Relaxed structures from a DFT study of the reaction O-H* + BCl3 → O-BCl2* + HCl (first ligand exchange) on hydroxylated wurtzite ZnO(0001), with 5.6 bridging OH per nm²

They can include metastable forms, forms that only their symmetry keeps from distorting, and reference structures, such as a clean host or a free molecule. Many lattices were held, and may come from another functional. Learned potentials proposed many of the starting structures, and made any amorphous part.

A slab (1 B, 3 Cl, 12 H, 54 O and 48 Zn atoms), relaxed in r2SCAN+rVV10 with the first 54 atoms held:
118
Lattice="11.174 0 0 -5.587 9.677 0 0 0 27.5" pbc="T T F"
H 0.863 1.576 6
H 6.45 1.576 6
H 0.863 4.802 6
H 6.45 4.802 6
H 0.863 8.027 6
H 6.45 8.027 6
O 0.86 1.577 6.964
O 6.447 1.577 6.964
O 3.672 3.197 6.997
O 9.259 3.197 6.997
O 0.86 4.803 6.964
O 6.447 4.803 6.964
O -1.915 6.423 6.997
O 3.672 6.423 6.997
O 0.86 8.028 6.964
O 6.447 8.029 6.964
O -1.915 9.648 6.997
O 3.672 9.648 6.997
Zn 4.475 1.585 7.592
Zn 10.062 1.585 7.592
Zn 1.898 3.19 7.626
Zn 7.486 3.19 7.626
Zn -1.112 4.81 7.592
Zn 4.475 4.81 7.592
Zn -3.688 6.416 7.626
Zn 1.898 6.416 7.626
Zn -1.112 8.036 7.592
Zn 4.475 8.036 7.592
Zn -3.688 9.642 7.626
Zn 1.898 9.642 7.626
O 4.606 1.587 9.586
O 10.193 1.587 9.586
O 1.752 3.179 9.559
O 7.339 3.179 9.559
O -0.981 4.812 9.586
O 4.606 4.812 9.586
O 1.752 6.405 9.559
O 7.339 6.405 9.559
O -0.981 8.038 9.586
O 4.606 8.038 9.586
O -3.836 9.63 9.559
O 1.752 9.63 9.559
Zn 3.638 3.2 10.166
Zn 9.225 3.2 10.166
Zn -1.949 6.425 10.166
Zn 3.638 6.425 10.166
Zn -1.949 9.651 10.166
Zn 3.638 9.651 10.166
Zn 0.864 1.565 10.272
Zn 6.451 1.565 10.272
Zn 0.864 4.791 10.272
Zn 6.451 4.79 10.272
Zn 0.864 8.016 10.272
Zn 6.451 8.016 10.272
O 3.622 3.167 12.123
O 9.182 3.207 12.131
O -2.007 6.416 12.129
O 3.567 6.422 12.145
O -1.983 9.614 12.147
O 3.609 9.662 12.127
O 0.889 1.551 12.223
O 6.485 1.6 12.224
O 0.9 4.799 12.248
O 6.455 4.786 12.216
O 6.45 8.054 12.216
O 0.88 8.032 12.267
Zn 4.579 1.551 12.711
Zn 10.154 1.602 12.714
Zn -1.031 4.812 12.706
Zn 4.551 4.805 12.697
Zn 4.55 8.036 12.711
Zn -1.041 8.002 12.754
Zn 7.395 0.001 12.914
Zn 1.814 3.152 12.892
Zn 7.329 6.422 12.893
Zn 7.384 3.206 12.983
Zn 1.776 6.415 12.98
Zn -3.791 9.629 12.98
O 4.591 1.496 14.641
O 10.146 1.652 14.642
O 4.479 4.798 14.621
O -0.998 4.863 14.638
O 4.477 8.044 14.638
O -1.05 7.903 14.717
O 7.244 6.447 14.846
O 7.43 0.05 14.914
O 1.872 3.099 14.881
O 7.419 3.25 14.971
O -3.75 9.621 14.976
O 1.73 6.42 15.091
Zn 9.333 0.029 15.329
Zn 3.765 3.129 15.309
Zn -2.046 6.352 15.32
Zn -1.838 3.262 15.419
Zn 0.787 4.668 15.403
Zn 3.706 6.417 15.364
Zn 0.763 8.159 15.42
Zn -1.843 9.58 15.39
Zn 0.719 1.551 15.587
Zn 6.323 1.629 15.625
Zn 6.247 4.826 15.574
Zn 6.244 8.041 15.606
O 5.292 3.174 16.698
O -0.118 3.288 16.674
O 5.263 6.401 16.72
O -0.204 9.531 16.704
O 5.298 9.675 16.696
O -2.323 5.581 17.155
H -0.288 3.412 17.613
H 5.175 3.17 17.653
H 5.169 6.374 17.678
H -0.322 9.411 17.652
H 5.217 9.665 17.655
Cl 8.214 2.016 18.091
B -3.009 6.171 18.057
Cl -3.2 7.974 18.186
H 7.864 3.24 18.365
Cl 7.267 5.255 19.352

A slab (1 B, 3 Cl, 12 H, 54 O and 48 Zn atoms), relaxed in r2SCAN+rVV10 with the first 54 atoms held:
118
Lattice="11.174 0 0 -5.587 9.677 0 0 0 27.5" pbc="T T F"
H 0.863 1.576 6
H 6.45 1.576 6
H 0.863 4.802 6
H 6.45 4.802 6
H 0.863 8.027 6
H 6.45 8.027 6
O 0.86 1.577 6.964
O 6.447 1.577 6.964
O 3.672 3.197 6.997
O 9.259 3.197 6.997
O 0.86 4.803 6.964
O 6.447 4.803 6.964
O -1.915 6.423 6.997
O 3.672 6.423 6.997
O 0.86 8.028 6.964
O 6.447 8.029 6.964
O -1.915 9.648 6.997
O 3.672 9.648 6.997
Zn 4.475 1.585 7.592
Zn 10.062 1.585 7.592
Zn 1.898 3.19 7.626
Zn 7.486 3.19 7.626
Zn -1.112 4.81 7.592
Zn 4.475 4.81 7.592
Zn -3.688 6.416 7.626
Zn 1.898 6.416 7.626
Zn -1.112 8.036 7.592
Zn 4.475 8.036 7.592
Zn -3.688 9.642 7.626
Zn 1.898 9.642 7.626
O 4.606 1.587 9.586
O 10.193 1.587 9.586
O 1.752 3.179 9.559
O 7.339 3.179 9.559
O -0.981 4.812 9.586
O 4.606 4.812 9.586
O 1.752 6.405 9.559
O 7.339 6.405 9.559
O -0.981 8.038 9.586
O 4.606 8.038 9.586
O -3.836 9.63 9.559
O 1.752 9.63 9.559
Zn 3.638 3.2 10.166
Zn 9.225 3.2 10.166
Zn -1.949 6.425 10.166
Zn 3.638 6.425 10.166
Zn -1.949 9.651 10.166
Zn 3.638 9.651 10.166
Zn 0.864 1.565 10.272
Zn 6.451 1.565 10.272
Zn 0.864 4.791 10.272
Zn 6.451 4.79 10.272
Zn 0.864 8.016 10.272
Zn 6.451 8.016 10.272
O 9.215 0.004 12.134
O 3.647 3.172 12.104
O 9.198 3.212 12.148
O 3.559 6.433 12.145
O -1.993 9.603 12.145
O 0.885 1.539 12.211
O 6.473 1.572 12.205
O 6.441 4.819 12.203
O -1.985 6.381 12.171
O 6.458 8.049 12.225
O 0.873 4.813 12.25
O 0.891 8.033 12.265
Zn 4.568 1.545 12.703
Zn 4.539 4.815 12.701
Zn -1.028 8.005 12.73
Zn 4.55 8.042 12.712
Zn 10.172 1.611 12.762
Zn 1.818 3.157 12.824
Zn -1.015 4.782 12.821
Zn 7.353 3.205 12.886
Zn 7.33 6.424 12.907
Zn 1.824 9.676 12.914
Zn 1.774 6.41 12.996
Zn -3.797 9.638 12.999
O 4.587 1.478 14.625
O 4.474 4.818 14.621
O 4.493 8.053 14.64
O -0.969 1.693 14.701
O 1.933 3.096 14.743
O -1.012 7.905 14.706
O 7.304 3.244 14.833
O -0.988 4.771 14.829
O 7.476 0.059 14.91
O 7.285 6.425 14.893
O -3.747 9.616 14.994
O 1.732 6.407 15.095
Zn -2.009 6.352 15.217
Zn 3.77 3.124 15.294
Zn 9.375 0.05 15.368
Zn 9.169 3.168 15.392
Zn 3.708 6.431 15.366
Zn 0.808 8.162 15.423
Zn -1.833 9.574 15.379
Zn 0.881 4.588 15.511
Zn 6.319 1.622 15.583
Zn 6.222 4.801 15.566
Zn 6.244 8.051 15.614
Zn 0.801 1.612 15.678
O 5.305 3.159 16.669
O 5.297 6.413 16.728
O -0.161 9.532 16.682
O 5.306 9.664 16.722
O 0.725 3.217 16.957
H -0.038 3.225 17.548
O -2.249 5.964 17.455
H 5.222 3.156 17.628
H -2.271 4.957 17.605
H -0.247 9.45 17.636
H 10.753 0.028 17.673
Cl 8.777 3.038 17.699
H 5.16 6.387 17.68
Cl -3.083 8.418 18.128
B -3.003 6.664 18.311
Cl 7.282 5.918 19.626

A slab (1 B, 3 Cl, 12 H, 54 O and 48 Zn atoms), relaxed in r2SCAN+rVV10 with the first 54 atoms held:
118
Lattice="11.174 0 0 -5.587 9.677 0 0 0 27.5" pbc="T T F"
H 0.863 1.576 6
H 6.45 1.576 6
H 0.863 4.802 6
H 6.45 4.802 6
H 0.863 8.027 6
H 6.45 8.027 6
O 0.86 1.577 6.964
O 6.447 1.577 6.964
O 3.672 3.197 6.997
O 9.259 3.197 6.997
O 0.86 4.803 6.964
O 6.447 4.803 6.964
O -1.915 6.423 6.997
O 3.672 6.423 6.997
O 0.86 8.028 6.964
O 6.447 8.029 6.964
O -1.915 9.648 6.997
O 3.672 9.648 6.997
Zn 4.475 1.585 7.592
Zn 10.062 1.585 7.592
Zn 1.898 3.19 7.626
Zn 7.486 3.19 7.626
Zn -1.112 4.81 7.592
Zn 4.475 4.81 7.592
Zn -3.688 6.416 7.626
Zn 1.898 6.416 7.626
Zn -1.112 8.036 7.592
Zn 4.475 8.036 7.592
Zn -3.688 9.642 7.626
Zn 1.898 9.642 7.626
O 4.606 1.587 9.586
O 10.193 1.587 9.586
O 1.752 3.179 9.559
O 7.339 3.179 9.559
O -0.981 4.812 9.586
O 4.606 4.812 9.586
O 1.752 6.405 9.559
O 7.339 6.405 9.559
O -0.981 8.038 9.586
O 4.606 8.038 9.586
O -3.836 9.63 9.559
O 1.752 9.63 9.559
Zn 3.638 3.2 10.166
Zn 9.225 3.2 10.166
Zn -1.949 6.425 10.166
Zn 3.638 6.425 10.166
Zn -1.949 9.651 10.166
Zn 3.638 9.651 10.166
Zn 0.864 1.565 10.272
Zn 6.451 1.565 10.272
Zn 0.864 4.791 10.272
Zn 6.451 4.79 10.272
Zn 0.864 8.016 10.272
Zn 6.451 8.016 10.272
O 9.21 0.004 12.129
O 3.589 3.167 12.126
O 9.188 3.185 12.147
O 3.578 6.422 12.126
O -1.987 9.608 12.138
O 0.897 1.555 12.234
O 6.456 1.581 12.207
O 6.433 4.812 12.205
O -1.992 6.374 12.161
O 6.462 8.034 12.219
O 0.888 8.059 12.242
O 0.872 4.807 12.267
Zn 4.556 1.558 12.711
Zn 4.532 4.795 12.698
Zn -1.029 8 12.707
Zn 4.549 8.042 12.693
Zn 10.172 1.595 12.778
Zn -1.035 4.767 12.792
Zn 7.409 0.014 12.917
Zn 1.792 3.165 12.938
Zn 7.346 3.203 12.901
Zn 1.786 6.442 12.931
Zn 7.33 6.412 12.915
Zn -3.791 9.62 12.963
O 4.545 1.5 14.637
O 4.437 4.779 14.616
O 4.491 8.036 14.606
O -0.936 1.642 14.721
O -1.006 7.892 14.664
O 7.296 3.25 14.845
O -1.031 4.723 14.79
O 7.467 0.095 14.905
O 1.807 3.156 14.941
O 7.299 6.396 14.9
O 1.763 6.517 14.976
O -3.725 9.546 14.963
Zn -1.992 6.338 15.232
Zn 3.722 3.121 15.343
Zn 3.706 6.423 15.338
Zn 9.356 0.012 15.408
Zn 9.16 3.124 15.424
Zn 0.839 4.812 15.402
Zn 0.798 8.201 15.402
Zn -1.82 9.552 15.359
Zn 0.831 1.449 15.595
Zn 6.306 1.635 15.613
Zn 6.201 4.777 15.578
Zn 6.231 7.966 15.6
O 5.277 3.134 16.694
O 5.262 6.327 16.698
O 5.288 9.433 16.722
O -0.199 9.522 16.67
O 0.614 4.856 17.373
O 0.86 2.176 17.54
Cl 8.862 2.474 17.601
H 0.965 3.156 17.581
H -0.271 9.393 17.621
H 5.226 3.112 17.655
H 5.158 6.301 17.654
Cl -1.664 6.415 17.712
H 5.164 9.407 17.675
H -0.074 2.056 17.808
B -0.26 5.282 18.211
Cl -0.284 4.951 19.945

A slab (1 B, 3 Cl, 12 H, 54 O and 48 Zn atoms), relaxed in r2SCAN+rVV10 with the first 54 atoms held:
118
Lattice="11.174 0 0 -5.587 9.677 0 0 0 27.5" pbc="T T F"
H 0.863 1.576 6
H 6.45 1.576 6
H 0.863 4.802 6
H 6.45 4.802 6
H 0.863 8.027 6
H 6.45 8.027 6
O 0.86 1.577 6.964
O 6.447 1.577 6.964
O 3.672 3.197 6.997
O 9.259 3.197 6.997
O 0.86 4.803 6.964
O 6.447 4.803 6.964
O -1.915 6.423 6.997
O 3.672 6.423 6.997
O 0.86 8.028 6.964
O 6.447 8.029 6.964
O -1.915 9.648 6.997
O 3.672 9.648 6.997
Zn 4.475 1.585 7.592
Zn 10.062 1.585 7.592
Zn 1.898 3.19 7.626
Zn 7.486 3.19 7.626
Zn -1.112 4.81 7.592
Zn 4.475 4.81 7.592
Zn -3.688 6.416 7.626
Zn 1.898 6.416 7.626
Zn -1.112 8.036 7.592
Zn 4.475 8.036 7.592
Zn -3.688 9.642 7.626
Zn 1.898 9.642 7.626
O 4.606 1.587 9.586
O 10.193 1.587 9.586
O 1.752 3.179 9.559
O 7.339 3.179 9.559
O -0.981 4.812 9.586
O 4.606 4.812 9.586
O 1.752 6.405 9.559
O 7.339 6.405 9.559
O -0.981 8.038 9.586
O 4.606 8.038 9.586
O -3.836 9.63 9.559
O 1.752 9.63 9.559
Zn 3.638 3.2 10.166
Zn 9.225 3.2 10.166
Zn -1.949 6.425 10.166
Zn 3.638 6.425 10.166
Zn -1.949 9.651 10.166
Zn 3.638 9.651 10.166
Zn 0.864 1.565 10.272
Zn 6.451 1.565 10.272
Zn 0.864 4.791 10.272
Zn 6.451 4.79 10.272
Zn 0.864 8.016 10.272
Zn 6.451 8.016 10.272
O 9.217 0.014 12.141
O 3.636 3.177 12.107
O 3.559 6.429 12.141
O -1.999 9.61 12.139
O 0.88 1.544 12.226
O 6.469 1.567 12.209
O 9.194 3.213 12.16
O 0.874 4.814 12.246
O 6.441 4.805 12.203
O -1.993 6.391 12.153
O 6.454 8.044 12.222
O 0.902 8.033 12.254
Zn 4.562 1.551 12.693
Zn 4.54 4.817 12.704
Zn -1.021 8.01 12.704
Zn 4.544 8.04 12.704
Zn 10.17 1.617 12.787
Zn 1.814 3.166 12.844
Zn -1.017 4.804 12.791
Zn 7.343 3.197 12.897
Zn 7.33 6.416 12.899
Zn 1.823 9.67 12.923
Zn 1.773 6.41 13.002
Zn -3.799 9.628 12.99
O 4.561 1.492 14.616
O 4.49 4.814 14.623
O 4.485 8.045 14.63
O -0.997 7.928 14.657
O -0.988 1.712 14.752
O 1.909 3.13 14.776
O -0.996 4.827 14.791
O 7.468 0.047 14.921
O 7.301 3.212 14.862
O 7.285 6.401 14.87
O -3.748 9.589 14.995
O 1.733 6.402 15.079
Zn 3.763 3.139 15.296
Zn 9.169 3.246 15.328
Zn -2.01 6.409 15.255
Zn 9.372 0.033 15.365
Zn 3.696 6.42 15.363
Zn 0.798 8.135 15.443
Zn -1.83 9.569 15.358
Zn 0.821 4.594 15.53
Zn 6.288 1.591 15.578
Zn 6.233 4.798 15.597
Zn 6.232 8.001 15.611
Zn 0.83 1.558 15.661
O 5.301 3.141 16.68
O 5.279 6.395 16.713
O -0.186 9.528 16.671
O 5.306 9.6 16.728
O 0.694 3.054 17.016
H -0.133 2.92 17.498
H 5.178 3.13 17.634
H -0.299 9.386 17.617
Cl 8.813 3.865 17.693
O -0.013 5.528 17.726
H 5.213 6.393 17.673
Cl -2.267 6.98 17.672
H 5.197 9.586 17.684
H 0.495 4.719 17.942
B -1.257 5.519 18.328
Cl -1.338 5.418 20.13

A slab (1 B, 3 Cl, 12 H, 54 O and 48 Zn atoms), relaxed in r2SCAN+rVV10 with the first 54 atoms held:
118
Lattice="11.174 0 0 -5.587 9.677 0 0 0 27.5" pbc="T T F"
H 0.863 1.576 6
H 6.45 1.576 6
H 0.863 4.802 6
H 6.45 4.801 6
H 0.863 8.027 6
H 6.45 8.027 6
O 0.86 1.577 6.964
O 6.447 1.577 6.964
O 3.672 3.197 6.997
O 9.259 3.197 6.997
O 0.86 4.803 6.964
O 6.447 4.803 6.964
O -1.915 6.423 6.997
O 3.672 6.423 6.997
O 0.86 8.028 6.964
O 6.447 8.029 6.964
O -1.915 9.648 6.997
O 3.672 9.649 6.997
Zn 4.475 1.585 7.592
Zn 10.062 1.585 7.592
Zn 1.898 3.19 7.625
Zn 7.486 3.19 7.625
Zn -1.112 4.81 7.592
Zn 4.475 4.81 7.592
Zn -3.689 6.416 7.625
Zn 1.899 6.416 7.625
Zn -1.112 8.036 7.592
Zn 4.475 8.036 7.592
Zn -3.689 9.642 7.625
Zn 1.898 9.642 7.625
O 4.606 1.587 9.586
O 10.193 1.587 9.586
O 1.751 3.179 9.559
O 7.339 3.179 9.559
O -0.981 4.812 9.586
O 4.606 4.812 9.586
O 1.752 6.405 9.559
O 7.339 6.405 9.559
O -0.981 8.038 9.586
O 4.606 8.038 9.586
O -3.836 9.63 9.559
O 1.751 9.63 9.559
Zn 3.638 3.2 10.166
Zn 9.225 3.2 10.166
Zn -1.949 6.425 10.166
Zn 3.638 6.425 10.166
Zn -1.949 9.651 10.166
Zn 3.638 9.651 10.166
Zn 0.864 1.565 10.272
Zn 6.451 1.565 10.272
Zn 0.864 4.791 10.272
Zn 6.451 4.79 10.272
Zn 0.864 8.016 10.272
Zn 6.451 8.016 10.272
O 3.606 3.182 12.136
O 9.168 3.205 12.13
O -2.022 6.429 12.125
O 3.577 6.423 12.148
O -1.971 9.631 12.124
O 3.62 9.671 12.133
O 0.891 1.549 12.239
O 6.478 1.598 12.227
O 6.449 4.779 12.218
O 0.901 8.038 12.247
O 6.45 8.018 12.211
O 0.903 4.791 12.251
Zn 4.572 1.567 12.717
Zn 10.148 1.615 12.717
Zn -1.038 4.821 12.662
Zn 4.555 4.809 12.734
Zn -1.025 8.017 12.707
Zn 4.553 8.039 12.725
Zn 7.4 0.003 12.918
Zn 1.81 3.153 12.919
Zn 7.32 6.397 12.935
Zn -3.774 9.587 12.923
Zn 7.369 3.206 12.995
Zn 1.779 6.421 12.966
O 4.547 1.517 14.645
O -1.017 4.885 14.587
O -1.002 7.961 14.643
O 10.169 1.71 14.666
O 4.483 4.807 14.66
O 4.513 8.074 14.65
O 7.455 0.064 14.914
O 7.279 6.389 14.895
O -3.722 9.541 14.901
O 1.816 3.091 14.967
O 7.402 3.225 14.983
O 1.728 6.433 15.059
Zn -2.011 6.429 15.248
Zn 9.356 0.052 15.337
Zn 3.75 3.151 15.343
Zn 0.789 1.429 15.4
Zn -1.871 3.307 15.391
Zn 0.762 4.707 15.379
Zn 3.69 6.447 15.369
Zn 0.774 8.166 15.438
Zn -1.83 9.57 15.406
Zn 6.295 1.625 15.602
Zn 6.247 4.824 15.723
Zn 6.273 7.993 15.676
O 10.933 0.112 16.68
O 5.271 3.139 16.72
O 5.173 6.47 16.723
O -0.176 9.539 16.689
O -0.458 3.854 16.853
H -0.984 5.268 17.213
O -1.355 6.22 17.183
H 10.901 0.092 17.642
H -0.217 3.355 17.641
H -0.328 9.365 17.624
H 5.194 3.133 17.679
H 5.17 6.44 17.685
Cl -3.215 8.072 17.824
Cl 7.582 4.982 18.139
B -2.305 6.418 18.206
Cl -1.6 6.5 19.889

A slab (1 B, 3 Cl, 12 H, 54 O and 48 Zn atoms), relaxed in r2SCAN+rVV10 with the first 54 atoms held:
118
Lattice="11.174 0 0 -5.587 9.677 0 0 0 27.5" pbc="T T F"
H 0.863 1.576 6
H 6.45 1.576 6
H 0.863 4.802 6
H 6.45 4.801 6
H 0.863 8.027 6
H 6.45 8.027 6
O 0.86 1.577 6.964
O 6.447 1.577 6.964
O 3.672 3.197 6.997
O 9.259 3.197 6.997
O 0.86 4.803 6.964
O 6.447 4.803 6.964
O -1.915 6.423 6.997
O 3.672 6.423 6.997
O 0.86 8.028 6.964
O 6.447 8.029 6.964
O -1.915 9.648 6.997
O 3.672 9.649 6.997
Zn 4.475 1.585 7.592
Zn 10.062 1.585 7.592
Zn 1.898 3.19 7.625
Zn 7.486 3.19 7.625
Zn -1.112 4.81 7.592
Zn 4.475 4.81 7.592
Zn -3.689 6.416 7.625
Zn 1.899 6.416 7.625
Zn -1.112 8.036 7.592
Zn 4.475 8.036 7.592
Zn -3.689 9.642 7.625
Zn 1.898 9.642 7.625
O 4.606 1.587 9.586
O 10.193 1.587 9.586
O 1.751 3.179 9.559
O 7.339 3.179 9.559
O -0.981 4.812 9.586
O 4.606 4.812 9.586
O 1.752 6.405 9.559
O 7.339 6.405 9.559
O -0.981 8.038 9.586
O 4.606 8.038 9.586
O -3.836 9.63 9.559
O 1.751 9.63 9.559
Zn 3.638 3.2 10.166
Zn 9.225 3.2 10.166
Zn -1.949 6.425 10.166
Zn 3.638 6.425 10.166
Zn -1.949 9.651 10.166
Zn 3.638 9.651 10.166
Zn 0.864 1.565 10.272
Zn 6.451 1.565 10.272
Zn 0.864 4.791 10.272
Zn 6.451 4.79 10.272
Zn 0.864 8.016 10.272
Zn 6.451 8.016 10.272
O 3.616 3.167 12.126
O 9.216 3.222 12.134
O 3.59 6.397 12.128
O 3.59 9.635 12.14
O 0.861 1.564 12.205
O 6.469 1.599 12.248
O 0.913 4.773 12.223
O 6.441 4.796 12.208
O -1.975 6.428 12.181
O 6.402 8.022 12.211
O -1.992 9.646 12.151
O 0.899 8.037 12.251
Zn 10.139 1.575 12.712
Zn -0.97 4.799 12.736
Zn -1 8.065 12.726
Zn 4.557 1.584 12.774
Zn 4.534 4.79 12.757
Zn 4.507 8.004 12.781
Zn 1.816 3.141 12.929
Zn 7.402 3.23 12.904
Zn 1.801 6.386 12.95
Zn 7.305 6.419 12.867
Zn -3.846 9.624 12.891
Zn 1.798 9.672 12.947
O 10.078 1.591 14.634
O 4.566 1.529 14.729
O 4.539 4.752 14.672
O -0.893 4.899 14.713
O 4.407 7.966 14.714
O -0.987 8.074 14.729
O -3.888 9.553 14.85
O 1.847 3.003 14.876
O 7.498 3.332 14.883
O 1.76 6.381 14.927
O 7.348 6.438 14.852
O 7.367 0.081 14.986
Zn -1.948 6.444 14.958
Zn -2.021 9.654 15.27
Zn 6.401 1.754 15.425
Zn -1.795 3.26 15.363
Zn 0.87 8.039 15.423
Zn 3.729 9.648 15.402
Zn 3.73 3.182 15.533
Zn 3.68 6.302 15.546
Zn 0.679 1.529 15.556
Zn 0.922 4.634 15.61
Zn 6.294 4.831 15.598
Zn 6.212 8.002 15.584
O 10.991 0.023 16.715
O 5.541 3.086 16.712
O -0.277 3.225 16.7
O 5.481 6.405 16.733
O -1.858 9.543 17.331
Cl 2.659 4.702 17.368
O 0.343 8.202 17.35
H -1.059 8.951 17.495
H 10.81 0.098 17.657
H 5.425 3.012 17.665
H -0.302 3.291 17.659
H 5.302 6.36 17.678
H -2.601 9.193 17.832
Cl 2.96 8.359 18.07
B 1.168 8.32 18.343
Cl 0.655 8.51 20.033

A slab (1 B, 3 Cl, 12 H, 54 O and 48 Zn atoms), relaxed in r2SCAN+rVV10 with the first 54 atoms held:
118
Lattice="11.174 0 0 -5.587 9.677 0 0 0 27.5" pbc="T T F"
H 0.863 1.576 6
H 6.45 1.576 6
H 0.863 4.802 6
H 6.45 4.802 6
H 0.863 8.027 6
H 6.45 8.027 6
O 0.86 1.577 6.964
O 6.447 1.577 6.964
O 3.672 3.197 6.997
O 9.259 3.197 6.997
O 0.86 4.803 6.964
O 6.447 4.803 6.964
O -1.915 6.423 6.997
O 3.672 6.423 6.997
O 0.86 8.028 6.964
O 6.447 8.029 6.964
O -1.915 9.648 6.997
O 3.672 9.648 6.997
Zn 4.475 1.585 7.592
Zn 10.062 1.585 7.592
Zn 1.898 3.19 7.626
Zn 7.486 3.19 7.626
Zn -1.112 4.81 7.592
Zn 4.475 4.81 7.592
Zn -3.688 6.416 7.626
Zn 1.898 6.416 7.626
Zn -1.112 8.036 7.592
Zn 4.475 8.036 7.592
Zn -3.688 9.642 7.626
Zn 1.898 9.642 7.626
O 4.606 1.587 9.586
O 10.193 1.587 9.586
O 1.752 3.179 9.559
O 7.339 3.179 9.559
O -0.981 4.812 9.586
O 4.606 4.812 9.586
O 1.752 6.405 9.559
O 7.339 6.405 9.559
O -0.981 8.038 9.586
O 4.606 8.038 9.586
O -3.836 9.63 9.559
O 1.752 9.63 9.559
Zn 3.638 3.2 10.166
Zn 9.225 3.2 10.166
Zn -1.949 6.425 10.166
Zn 3.638 6.425 10.166
Zn -1.949 9.651 10.166
Zn 3.638 9.651 10.166
Zn 0.864 1.565 10.272
Zn 6.451 1.565 10.272
Zn 0.864 4.791 10.272
Zn 6.451 4.79 10.272
Zn 0.864 8.016 10.272
Zn 6.451 8.016 10.272
O 3.617 3.169 12.125
O 9.217 3.223 12.134
O 3.592 6.399 12.128
O 3.59 9.636 12.139
O 0.862 1.565 12.205
O 6.469 1.6 12.247
O 0.913 4.774 12.223
O 6.442 4.798 12.208
O -1.973 6.428 12.182
O 6.404 8.024 12.211
O -1.991 9.647 12.151
O 0.9 8.039 12.251
Zn 10.139 1.575 12.711
Zn -0.969 4.8 12.738
Zn -0.999 8.066 12.726
Zn 4.558 1.587 12.774
Zn 4.536 4.792 12.756
Zn 4.508 8.007 12.781
Zn 1.817 3.143 12.928
Zn 7.402 3.23 12.903
Zn 1.802 6.388 12.95
Zn 7.307 6.42 12.868
Zn -3.843 9.626 12.893
Zn 1.799 9.673 12.949
O 10.078 1.589 14.634
O 4.566 1.53 14.731
O 4.542 4.754 14.671
O -0.891 4.899 14.716
O 4.41 7.968 14.713
O -0.985 8.074 14.729
O 1.849 3.005 14.875
O 7.5 3.333 14.882
O 1.763 6.382 14.926
O 7.35 6.44 14.852
O -3.885 9.556 14.852
O 7.366 0.081 14.988
Zn -1.946 6.445 14.961
Zn -2.018 9.655 15.271
Zn 6.401 1.757 15.427
Zn -1.794 3.259 15.361
Zn 0.871 8.039 15.423
Zn 3.728 9.647 15.406
Zn 3.732 3.185 15.532
Zn 3.683 6.304 15.543
Zn 0.678 1.531 15.558
Zn 0.924 4.633 15.609
Zn 6.297 4.832 15.596
Zn 6.214 8.004 15.586
O 10.99 0.022 16.717
O 5.542 3.091 16.71
O -0.273 3.219 16.697
O 5.484 6.406 16.732
O -1.839 9.527 17.331
Cl 2.658 4.701 17.369
O 0.348 8.158 17.354
H -1.048 8.926 17.491
H 10.81 0.093 17.66
H 5.427 3.02 17.663
H -0.3 3.278 17.657
H 5.302 6.361 17.676
H -2.582 9.19 17.842
Cl 2.97 8.292 18.048
B 1.182 8.211 18.346
Cl 0.698 8.265 20.052

A slab (1 B, 3 Cl, 12 H, 54 O and 48 Zn atoms), relaxed in r2SCAN+rVV10 with the first 54 atoms held:
118
Lattice="11.174 0 0 -5.587 9.677 0 0 0 27.5" pbc="T T F"
H 0.863 1.576 6
H 6.45 1.576 6
H 0.863 4.802 6
H 6.45 4.801 6
H 0.863 8.027 6
H 6.45 8.027 6
O 0.86 1.577 6.964
O 6.447 1.577 6.964
O 3.672 3.197 6.997
O 9.259 3.197 6.997
O 0.86 4.803 6.964
O 6.447 4.803 6.964
O -1.915 6.423 6.997
O 3.672 6.423 6.997
O 0.86 8.028 6.964
O 6.447 8.029 6.964
O -1.915 9.648 6.997
O 3.672 9.649 6.997
Zn 4.475 1.585 7.592
Zn 10.062 1.585 7.592
Zn 1.898 3.19 7.625
Zn 7.486 3.19 7.625
Zn -1.112 4.81 7.592
Zn 4.475 4.81 7.592
Zn -3.689 6.416 7.625
Zn 1.899 6.416 7.625
Zn -1.112 8.036 7.592
Zn 4.475 8.036 7.592
Zn -3.689 9.642 7.625
Zn 1.898 9.642 7.625
O 4.606 1.587 9.586
O 10.193 1.587 9.586
O 1.751 3.179 9.559
O 7.339 3.179 9.559
O -0.981 4.812 9.586
O 4.606 4.812 9.586
O 1.752 6.405 9.559
O 7.339 6.405 9.559
O -0.981 8.038 9.586
O 4.606 8.038 9.586
O -3.836 9.63 9.559
O 1.751 9.63 9.559
Zn 3.638 3.2 10.166
Zn 9.225 3.2 10.166
Zn -1.949 6.425 10.166
Zn 3.638 6.425 10.166
Zn -1.949 9.651 10.166
Zn 3.638 9.651 10.166
Zn 0.864 1.565 10.272
Zn 6.451 1.565 10.272
Zn 0.864 4.791 10.272
Zn 6.451 4.79 10.272
Zn 0.864 8.016 10.272
Zn 6.451 8.016 10.272
O 3.602 3.167 12.118
O 9.205 3.216 12.137
O 3.598 6.41 12.139
O -1.997 9.62 12.136
O 3.592 9.661 12.142
O 0.877 1.556 12.208
O 6.482 1.599 12.236
O 0.887 4.774 12.24
O 6.448 4.792 12.212
O -2.005 6.447 12.162
O 6.428 8.035 12.205
O 0.901 8.025 12.266
Zn 4.555 1.561 12.704
Zn 10.16 1.59 12.734
Zn -1.023 4.829 12.71
Zn 4.543 4.78 12.721
Zn 4.541 8.04 12.75
Zn -1.013 8.053 12.754
Zn 1.805 3.131 12.929
Zn 7.397 3.223 12.93
Zn 1.801 6.377 12.932
Zn 7.296 6.425 12.898
Zn 1.796 9.673 12.94
Zn -3.828 9.624 12.953
O 4.586 1.476 14.626
O 4.504 4.714 14.642
O 10.16 1.645 14.66
O -1.013 4.945 14.674
O -0.954 8.024 14.742
O 4.467 8.03 14.673
O 1.854 3.081 14.899
O 7.465 3.298 14.923
O 7.265 6.421 14.88
O -3.833 9.585 14.898
O 7.371 0.056 14.992
O 1.8 6.306 14.978
Zn -2.044 6.503 15.085
Zn 3.743 6.362 15.35
Zn 9.313 0.026 15.358
Zn 6.349 1.724 15.432
Zn 3.74 3.071 15.407
Zn -1.813 3.268 15.367
Zn 0.79 4.643 15.425
Zn 0.898 8.005 15.397
Zn -1.961 9.626 15.387
Zn 6.245 4.814 15.608
Zn 0.744 1.513 15.705
Zn 6.248 8.049 15.75
O 5.391 3.081 16.678
O -0.253 3.38 16.692
O 5.256 6.334 16.72
O 5.186 9.676 16.727
O 4.381 0.012 17.21
O 0.507 7.912 17.371
H -0.23 8.662 17.435
H 5.237 2.864 17.604
H 10.79 0.014 17.689
H -0.287 3.449 17.651
H 5.195 6.323 17.681
Cl -3.373 8.055 17.84
Cl 2.221 1.595 17.854
H 1.166 8.097 18.048
B 3.412 0.023 18.138
Cl -1.711 9.672 19.899
